{"compound": "MgNi4O8", "space_group": "R-3m, #166", "method": "r2SCAN+U", "shear modulus G [GPa]": 73.6, "Young's modulus of elasticity [GPa]": 183, "Poisson ratio": 0.24, "calculated density [g/cc]": 4.76, "bulk modulus of elasticity [GPa]": 106, "A^U": 1.3}
{"compound": "Na2TiWO6", "space_group": "P4mm", "method": "r2SCAN shifted to the HSE06 gap", "zero-frequency electronic refractive index": 2.18, "electronic part of the relative permittivity (ε_el)": 4.74, "index of refraction at 589 nm": 2.27, "optical anisotropy Δn in the long-wavelength limit": 0.089, "double refraction for 589 nm light": 0.122, "Abbe number (ν_d)": 17}
{"compound": "Ca3Mg2Zn", "space_group": "P4/mmm, #123", "method": "DFT-r2SCAN", "hyperbolic bandwidth [eV]": 0.00, "mean imaginary dielectric constant ε₂ due to interband transitions at wavelengths of 800 to 2500 nm": 11}
{"compound": "KTaSBr4", "space_group": "C2", "method": "DFT-HSE06", "theoretical band-gap energy [eV]": 2.87}
{"compound": "BaMo2F8", "space_group": "Immm, #71", "method": "DFT-HSE06", "theoretical minimum direct energy gap [eV]": 4.23}
{"compound": "Ba3Zn5", "space_group": "P63/mmc, #194", "method": "DFT-r2SCAN", "shear modulus G [GPa]": 13.9, "Young's modulus of elasticity [GPa]": 36.4, "Poisson ratio": 0.31, "calculated density [g/cc]": 5.55, "bulk modulus of elasticity [GPa]": 31.6, "A^U": 0.15}
{"compound": "SrMg2Ga4", "space_group": "Immm", "method": "DFT-r2SCAN", "reflectivity for light of wavelength 450 nm [%]": 53, "reflectivity for light of wavelength 550 nm [%]": 52, "reflectivity for light of wavelength 633 nm [%]": 50, "reflectivity for light of wavelength 650 nm [%]": 49}
{"compound": "Hf3Mn2Zn", "space_group": "P4/mmm", "method": "DFT-r2SCAN", "site-resolved magnetic moment (Mn) [Bohr magnetons]": 3.04, "site-resolved magnetic moment (Zn) [Bohr magnetons]": -0.03}
{"compound": "Hf2MoCr3", "space_group": "R-3m, #166", "method": "DFT-r2SCAN", "hafnium 5d density of states at the Fermi energy per eV per hafnium atom": 0.44, "molybdenum 4d density of states at the Fermi energy per eV per molybdenum atom": 0.35, "chromium 3d density of states at the Fermi energy per eV per chromium atom": 0.60}
{"compound": "Y2AgTe", "space_group": "Cmcm", "method": "r2SCAN+rVV10", "yttrium 4d density of states at the Fermi energy per eV per yttrium atom": 0.86, "silver 4d density of states at the Fermi energy per eV per silver atom": 0.051, "tellurium 5s density of states at the Fermi energy per eV per tellurium atom": 0.006, "tellurium 5p density of states at the Fermi energy per eV per tellurium atom": 0.088}
{"compound": "Mg3Rh4Sn", "space_group": "P4/mmm, #123", "method": "DFT-r2SCAN", "density of states at the Fermi level [per eV per atom]": 0.33}
{"compound": "VCrGaN", "space_group": "P-3m1, #164", "method": "DFT-r2SCAN", "formation energy per atom [eV/atom]": -0.67}